Calculations on an H atom (neighbours Ga at 1.63 Å (which has 3 O), Zn at 1.78 Å (3 O); nearest O at 2.67 and 2.77 Å) at an O vacancy holding two H (charge 0; as two H on metals; the missing O was bonded to 2 In, 1 Ga and 1 Zn; nearest metals Ga at 1.7 Å, Zn at 2.1 Å, In at 2.5 Å, In at 2.8 Å and Ga at 2.9 Å) in low-density non-crystalline InGaZnO4 (mass density 5.53 g/cm³) with r2SCAN (remark: such values missed their lab check, which had only other elements; a learned potential made the glass) yield a quadrupole coupling C_Q of ²H of 0.085 MHz and a field-gradient asymmetry η of 0.08.